Simulation summary

a-Al2O3 slab with 7.2 surface OH per nm², bis(acetylacetonato)dioxomolybdenum adsorbed on a full inhibitor layer of (dimethylamino)trimethylsilane (bound by SiMe3(NMe2) + H* → SiC3H9* + C2H7N; 2.7 per nm²), less one molecule per cell,, in-plane cell area 1.11 nm² by HSE06-D3(BJ)//r2SCAN+rVV10 (remark: not checked against measurements; crowded by its periodic images; one patch of a glass that a learned potential made; the slab has a lower form) -> E_ads of the molecule (negative = bound) -1.64 eV